First-principles data

r²SCAN gives Zr5ScC3 (space group Cm) an electronic DOS in a window of about ±0.4 eV centered on the Fermi energy of 0.495 states/eV per atom, a maximum phonon frequency at Γ (simulation cell) of 572.5 cm-1 and an enthalpy of mixing ΔH_mix from the R-3m end members Sc2C and Zr2C of -7.379 meV per atom.
rVV10 predicts that PtPdTa10 (space group C2/m, #12) has an electronic DOS in a window of about ±0.4 eV centered on the Fermi energy of 0.875 states/eV per atom.
PBEsol predicts that ZnNiRhCa2 (space group Cm, #8) has an electronic DOS in a window of about ±0.4 eV centered on the Fermi energy of 0.538 states/eV per atom and a maximum phonon frequency at Γ (simulation cell) of 231.8 cm-1.
r2SCAN+rVV10 predicts that Al4Sc3YSi4 (space group Cm, #8) has an electronic DOS in a window of about ±0.4 eV centered on the Fermi energy of 0.306 states/eV per atom.